Simulation summary

| Crystal | Symmetry | Functional | ΔHf [eV per atom] |
|---|---|---|---|
| Na4C4P3N | Fmm2, orthorhombic | hybrid DFT (HSE06) | 0.44 |